With LDA (VWN), we obtain for D1a MoNi$_4$ (+3% isotropic strain within the (001) plane) a density of states within about 0.2 eV of the Fermi energy of 0.972 states/eV per atom.
Calculations on BaCuGaSi$_2$ (space group I-4m2, #119) with LAK yield a density of states within about 0.2 eV of the Fermi energy of 0.187 states/eV per atom.
With LDA, we obtain for NbMoRh$_2$Al$_4$ (space group P-4m2, #115) a density of states within about 0.2 eV of the Fermi energy of 0.744 states/eV per atom.
With PBEsol, we obtain for TiMnMo (space group Imma, #74) a density of states within about 0.2 eV of the Fermi energy of 1.005 states/eV per atom, a DOS spin polarization near E$_F$ of 12.57 %, a G$_{Hill}$ of 56.10 GPa, a Young's modulus (Voigt–Reuss–Hill average) of 154.1 GPa, a maximum site-projected spin moment of 0.455 Bohr magnetons and a ν$_{VRH}$ of 0.373.
With HSE06, we obtain for BaRuP (space group P4/nmm, #129) a density of states within about 0.2 eV of the Fermi energy of 0.453 states/eV per atom.
With HSE06, we obtain for Sc2SiGe (space group Amm2) (+1.12% shear strain between [010] and [001]) a density of states within about 0.2 eV of the Fermi energy of 0.390 states/eV per atom, a mean carrier speed at the Fermi energy of 5.744 10⁵ m/s, a strain energy of 0.413 meV/atom and a shear stress of 0.649 GPa.
With PBEsol, we obtain for WMo3 (space group P4/nmm) (remark: doubtful) a density of states within about 0.2 eV of the Fermi energy of 0.523 states/eV per atom.
With r2SCAN+rVV10, we obtain for Pd7Fe (space group Fm-3m) a density of states within about 0.2 eV of the Fermi energy of 1.002 states/eV per atom, a DOS spin polarization near E$_F$ of -64.96 % and a maximum site-projected spin moment of 3.625 Bohr magnetons.
With r2SCAN, we obtain for Ti$_2$MoGe$_2$Si$_4$ (space group C222, #21) a density of states within about 0.2 eV of the Fermi energy of 0.283 states/eV per atom.
With AM05, we obtain for Mg$_2$ScPd$_3$ (space group P4/mmm, #123) (+3% uniaxial deformation along [110]) a density of states within about 0.2 eV of the Fermi energy of 0.394 states/eV per atom and a tension-positive uniaxial stress of 2.949 GPa.
Calculations on Cu$_2$In$_3$ (space group P-3m1, #164) with N12 yield a density of states within about 0.2 eV of the Fermi energy of 0.399 states/eV per atom.
Calculations on ordered Ba$_{0.75}$Ca$_{0.25}$ (space group Fm-3m, #225) with HSE06 yield a density of states within about 0.2 eV of the Fermi energy of 1.378 states/eV per atom and a mean carrier speed at the Fermi energy of 2.186 10⁵ m/s.
Calculations on W3MoC4 (space group P-6m2) with PBEsol yield a density of states within about 0.2 eV of the Fermi energy of 0.164 states/eV per atom, a G$_{Hill}$ of 288.1 GPa, a Young's modulus (Voigt–Reuss–Hill average) of 697.2 GPa, an elastic stiffness constant C$_{11}$ of 718.5 GPa, an elastic stiffness constant C$_{12}$ of 234.7 GPa and an elastic stiffness constant C$_{13}$ of 187.8 GPa.
Calculations on Ag$_4$NiZn$_3$ (space group P4/mmm, #123) with r2SCAN+rVV10 yield a density of states within about 0.2 eV of the Fermi energy of 0.383 states/eV per atom.
With PBEsol, we obtain for Sr$_2$PdPtSn$_6$ (space group Amm2, #38) a density of states within about 0.2 eV of the Fermi energy of 0.358 states/eV per atom.
With HSE12, we obtain for Au$_6$AgPd (space group Cmmm, #65) a density of states within about 0.2 eV of the Fermi energy of 0.247 states/eV per atom.